Computed values

Q: What does HSE06 give for a Cl_I center in a sheet of ZrS2I2 (1 out of 12)?
A: The substitution energy E_sub is -0.9 eV.

Task: estimate the r2SCAN result for stannite-type ZnCu2SiS4.
Answer: cell length a 5.226 Å and unit cell dimension c 10.48 Å

Task: estimate the r2SCAN result for AlCr (Fd-3m).
Answer: calculated largest spacing between adjacent energy levels near the Fermi level 0.525 eV and calculated energy gap between occupied and unoccupied states 0.525 eV

Task: estimate the HSE06 result for the (001) surface of ScCuSSe (C2/m) (11.7 Å film).
Answer: calculated direct band gap 2.016 eV

Q: What does WC give for a (100) film of CrP2 (about 7 Å thick, with W for the outermost Cr)?
A: The density of electronic states g(E) within roughly 0.2 eV on either side of the Fermi level is 0.535 states/eV per atom.

Q: What does DD-r²SCANH give for a Bi_Se center (site 2 of 2) in Zn5Cd5S8Se2 (Cm) (1 out of 4) (remark: doubtful)?
A: The net spin magnetization integrated over the cell is 0.000 Bohr magnetons and the maximum spin magnetic moment on a single atom is 0.000 Bohr magnetons.

Q: What does r2SCAN give for Zr substituting for Y in YSc7 (Fm-3m) (1 in 4)?
A: The cell length a is 9.363 Å, the average of the 12 shortest interatomic distances from the doping site is 3.234 Å and the relative variation of the volume per atom is -1.306 %.

Task: estimate the HSE06 result for a (100)-oriented surface of Ag2La2O5 (C2/m) (slab thickness = 6.1 Å) (remark: doubtful).
Answer: workfunction 4.9 eV

Q: What does HSE06+D3(BJ) give for a sheet of NbW3S8 (Pm) (1 layer)?
A: The density of electronic states g(E) within roughly 0.2 eV on either side of the Fermi level is 0.188 states/eV per atom.

Task: estimate the PBEsol result for In3Ga3NP4As (P1).
Answer: E_mix (ref. In6NP4As and Ga6NP4As, both R3) -10.13 meV atom⁻¹

Task: estimate the r²SCAN+SOC result for a Cd_Ga center (next to 6 Mg and 3 Sc) in GaScMg (P31m) (1 out of 9).
Answer: substitution energy E_sub 0.7 eV

Task: estimate the MACE-MPA-0+D3(BJ) (machine-learned potential) result for a neutral Te-on-Se antisite in GeSeTe (C2) (36-atom cell, from the pure elements).
Answer: E_form 0.5 eV

Q: What does LDA give for IrCr (P-6m2)?
A: The density of electronic states g(E) within roughly 0.2 eV on either side of the Fermi level is 0.913 states/eV per atom and the mean Fermi velocity ⟨v_F⟩ is 4.057 10⁵ m/s.

Task: estimate the mBEEF result for CdSiSbAs (I2_12_12_1).
Answer: E_form -0.1 eV per atom

Task: estimate the r2SCAN result for a (0001)-oriented surface of Co3Ta (P6_3/mmc) (slab thickness = 8.2 Å).
Answer: density of electronic states g(E) within roughly 0.2 eV on either side of the Fermi level 0.776 states/eV per atom, spin polarization around the Fermi energy -60.45 % and maximum spin magnetic moment on a single atom 1.408 Bohr magnetons

Q: What does PBEsol give for a neutral Va_Ni center (site 3 of 3) in Al6Cu2Ni3Co (Amm2) (24 atoms per supercell, pure elements as reference)?
A: The E_form is 1.2 eV.

Q: What does PBEsol give for the (10-10) surface of Ra2SrPo3 (P-3m1) (8.7 Å film)?
A: The E_surf is 0.6 J/m2.

Task: estimate the PBE0 result for NbVO4 (C2/c).
Answer: calculated energy gap between occupied and unoccupied states 2.547 eV and maximum spin magnetic moment on a single atom 1.597 Bohr magnetons

Q: What does HSE06 give for a (11-20)-oriented surface of CuLi3Cl4 (R3m) (slab thickness = 7.6 Å)?
A: The valence band maximum below the vacuum level is 6.2 eV.

Task: estimate the PBEsol result for Br substituting for Te in Sc3As2Te (P63/mmc) (1 in 8).
Answer: substitution energy E_sub 0.1 eV

Q: What does HSE06 give for a (111) slab of Mg8SiSn3 (t ≈ 12 Å, outermost Mg atoms replaced with Zn)?
A: The calculated direct band gap is 0.189 eV.

Q: What does r²SCAN+rVV10 give for Mn substituting for V (site 1 of 3) in BaV3O8 (P21/m) (1 in 12)?
A: The net spin magnetization integrated over the cell is 6 Bohr magnetons and the maximum spin magnetic moment on a single atom is 2.474 Bohr magnetons.

Q: What does BEEF-vdW give for Sr4RuGaO8 (Cmmm) (remark: not the ground state)?
A: The maximum spin magnetic moment on a single atom is 1.931 Bohr magnetons.

Task: estimate the PET-MAD-S 1.6 (machine-learned potential) result for an In_Ga center in AlGa2Ca5 (Fmmm) (1 out of 8).
Answer: substitution energy E_sub 0.1 eV